Computed values

formula; system; method; remark; result
a-SiO2 with 4.1 surface OH sites per nm²; band of the O-H stretch of OH bonded to Si (2 modes per cell) at the reacting site before the step O-H* + Si(nPr)(OMe)3 → O-Si(nPr)(OMe)2* + MeOH, 1.5 nm² cell; rev-vdW-DF2; "not checked against measurements; one small patch, and a learned potential made the glass"; infrared band strength per cell for out-of-plane polarisation 60 km/mol
Si(001)(2×1)-H; "band of the bend of SiH bonded to three Si (4 modes per cell) at the reacting site after the step H* + H* → H2(g) (with one atom from each of two neighbouring top atoms that aren't dimerised (SiH-H and SiH-H); each site atom also has an outer H), 2.4 nm² cell"; DFT (PBEsol); "not checked against measurements; the product may have lower forms; rough, from few k-points"; infrared band strength per cell, summed over the two in-plane axes 1200 km/mol